According to PBE0-D3(BJ)//ωB97X-D3(BJ), the gas-phase dissociative electron attachment e⁻ + S(OEt)2 → S(OEt) + OEt⁻ (remark: not checked against measurements) has a thermochemical onset at 0 K of 1.07 eV.

At the ωB97M-V//ωB97X-D3(BJ) level, the gas-phase dissociative ionization e⁻ + Co(C2Me2)(CO)2(NO) → Co(C2Me2)(CO)(NO)⁺ + CO + 2 e⁻ (C2Me2: 2-butyne) (remark: not checked against measurements; far from the other functionals; spin-contaminated) shows a thermochemical onset at 0 K of 7.40 eV.

At the PBE0-D3(BJ)//ωB97X-D3(BJ) level, the gas-phase dissociative electron attachment e⁻ + Cu(nacnac)(SMe2) → Cu(SMe2)⁻ (as loosely held pieces) + nacnac (nacnac: N,N'-dimethyl-2,4-pentanediiminato) (remark: not checked against measurements; a ground state's spin is unsure) shows a thermochemical onset at 0 K of 3.06 eV.

At the B2GP-PLYP-D3(BJ)//ωB97X-D3(BJ) level, the gas-phase ion-pair formation e⁻ + GaMe(NMe2)2 → GaMe(NMe2)⁻ + NMe2⁺ (rearranged) + e⁻ (remark: not checked against measurements) shows a thermochemical onset at 0 K of 7.78 eV.

At the B2GP-PLYP-D3(BJ)//ωB97X-D3(BJ) level, the gas-phase dissociative ionization e⁻ + RhCp(vtms)(CO) → Rh(vtms)(CO)⁺ (rearranged) + Cp + 2 e⁻ (vtms: vinyltrimethylsilane) (remark: not checked against measurements) shows a thermochemical onset at 0 K of 10.34 eV.

According to ωB97M-V//ωB97X-D3(BJ), the gas-phase ion-pair formation e⁻ + Sn(iPr)(NMe2)2 → Sn(iPr)(NMe2)⁻ + NMe2⁺ (rearranged) + e⁻ (remark: not checked against measurements) has a thermochemical onset at 0 K of 6.30 eV.

At the CCSD(T)//ωB97X-D3(BJ) level, the gas-phase dissociative ionization e⁻ + CrO2Et2 → CrO2Et⁺ + C2H5 + 2 e⁻ (remark: not checked against measurements; some of this molecule's thresholds have a large triples correction) shows a thermochemical onset at 0 K of 10.89 eV.

According to CCSD(T)//ωB97X-D3(BJ), the gas-phase ion-pair formation e⁻ + HfEt(NMe2) → HfEt⁻ + NMe2⁺ (rearranged) + e⁻ (remark: not checked against measurements; the spin-orbit correction may lower a closed shell slightly too much) has a thermochemical onset at 0 K of 9.75 eV.

At the PBE0-D3(BJ)//ωB97X-D3(BJ) level, the gas-phase dissociative electron attachment e⁻ + La(NH2)(NEtMe)2 → La(NEtMe)2 + NH2⁻ (remark: not checked against measurements) shows a thermochemical onset at 0 K of 3.35 eV.

At the CCSD(T)//ωB97X-D3(BJ) level, the polar dissociation of an isolated NbF5(PH3) molecule to NbF5⁻ and PH3⁺ by electron impact (remark: not checked against measurements) shows a thermochemical onset at 0 K of 8.43 eV.

At the PBE0-D3(BJ)//ωB97X-D3(BJ) level, the gas-phase dissociative ionization e⁻ + VH(OEt)3 → VH(OEt)2 + OEt⁺ (rearranged) + 2 e⁻ (remark: not checked against measurements) shows a thermochemical onset at 0 K of 9.58 eV.

At the CCSD(T)//ωB97X-D3(BJ) level, the gas-phase ion-pair formation e⁻ + RuCpH(CO) → RuCp(CO)⁺ + H⁻ + e⁻ (remark: not checked against measurements; some of this molecule's thresholds have a large triples correction) shows a thermochemical onset at 0 K of 8.71 eV.

At the r2SCAN-D4//ωB97X-D3(BJ) level, the gas-phase ion-pair formation e⁻ + MgCp2(NH3) → MgCp2⁻ + NH3⁺ + e⁻ (remark: not checked against measurements) shows a thermochemical onset at 0 K of 10.55 eV.

At the CCSD(T)//ωB97X-D3(BJ) level, the polar dissociation of an isolated HfCl4(OH2) molecule to HfCl4⁻ and H2O⁺ by electron impact (remark: not checked against measurements) shows a thermochemical onset at 0 K of 12.04 eV.

According to ωB97M-V//ωB97X-D3(BJ), the reaction ScCl2(NiPr2)(g) + e⁻ → ScCl2⁺(g) + NiPr2(g) + 2e⁻ (remark: not checked against measurements) has a thermochemical onset at 0 K of 11.12 eV.

According to r2SCAN-D4//ωB97X-D3(BJ), the gas-phase ion-pair formation e⁻ + Mo(CO)5(thf) → Mo(CO)5⁻ + THF⁺ + e⁻ (thf: tetrahydrofuran) (remark: not checked against measurements) has a thermochemical onset at 0 K of 7.90 eV.

At the ωB97M-V//ωB97X-D3(BJ) level, the gas-phase ion-pair formation e⁻ + Ti(NMe2) → Ti⁻ + NMe2⁺ (rearranged) + e⁻ (remark: not checked against measurements; a ground state's spin is unsure) shows a thermochemical onset at 0 K of 8.38 eV.

At the CCSD(T)//ωB97X-D3(BJ) level, the EI fragmentation SnCl4(PH3) + e⁻ → [PH3]⁺ + SnCl4 + 2e⁻ (gas phase) (remark: not checked against measurements) shows a thermochemical onset at 0 K of 9.85 eV.

At the ωB97M-V//ωB97X-D3(BJ) level, the gas-phase ion-pair formation e⁻ + PdCl2(tmeda) → PdCl(tmeda)⁺ + Cl⁻ + e⁻ (tmeda: tetramethylethylenediamine) (remark: not checked against measurements) shows a thermochemical onset at 0 K of 6.13 eV.

According to ωB97M-V//ωB97X-D3(BJ), the gas-phase dissociative electron attachment e⁻ + CoH(cod) → Co(cod) + H⁻ (cod: 1,5-cyclooctadiene) (remark: not checked against measurements; a ground state's spin is unsure; spin-contaminated) has a thermochemical onset at 0 K of 2.05 eV.

According to ωB97M-V//ωB97X-D3(BJ), the gas-phase dissociative ionization e⁻ + Sn(OH)(iPr-amd) → Sn(OH) + iPr-amd⁺ (rearranged) + 2 e⁻ (iPr-amd: N,N'-diisopropylacetamidinato) (remark: not checked against measurements) has a thermochemical onset at 0 K of 9.09 eV.

According to CCSD(T)//ωB97X-D3(BJ), the gas-phase dissociative ionization e⁻ + GeMe(NMe2) → GeMe + NMe2⁺ (rearranged) + 2 e⁻ (remark: not checked against measurements) has a thermochemical onset at 0 K of 9.13 eV.

According to B2GP-PLYP-D3(BJ)//ωB97X-D3(BJ), the gas-phase dissociative ionization e⁻ + Y(NMe2)2(OH) → Y(NMe2)2⁺ + OH + 2 e⁻ (remark: not checked against measurements) has a thermochemical onset at 0 K of 10.53 eV.

At the ωB97M-V//ωB97X-D3(BJ) level, the gas-phase dissociative ionization e⁻ + VEt3(OH) → VEt3⁺ (rearranged) + OH + 2 e⁻ (remark: not checked against measurements) shows a thermochemical onset at 0 K of 10.61 eV.